{"compound": "bare Si(100), with buckled dimers (p(2×2))", "system": "Si atom (in C3H9Si; bonded to 3 C, and to Si of the surface) of reacted SiMe3F (split into C3H9Si (on Si) and F (on Si)), coverage 0.85 per nm²", "method": "HSE06 ΔSCF on r2SCAN+rVV10 geometries", "remark": "its lab check passed, but had no case like this; other products may be lower", "Si 2p3/2 XPS binding energy referred to the vacuum level of the surface before adsorption and calibrated to a single measured peak [eV]": 104.83, "ΔBE(Si 2p3/2) vs. the substrate peak [eV]": 0.54}
{"compound": "amorphous SiO₂ bearing 4.1 OH groups per square nanometer", "system": "Si atom (in C4H10O2Si; bonded to 2 O, and to 2 O of the surface) of the adsorbed product of the step O-H* + O-Si(OEt)3* → (O)2Si(OEt)2* + EtOH (earlier: Si(OEt)4 binds at O-H and loses OEt as EtOH), adsorption density 0.69 nm⁻²", "method": "PBEsol ΔSCF on r2SCAN+rVV10 geometries", "remark": "its lab check passed, but had no case like this; one small patch, and a learned potential made the glass; the surface is metastable, as it has a lower form; the product may have lower forms", "Si 2p3/2 XPS binding energy referred to the vacuum level of the surface before adsorption and calibrated to a single measured peak [eV]": 108.38, "ΔBE(Si 2p3/2) vs. the substrate peak [eV]": -0.21}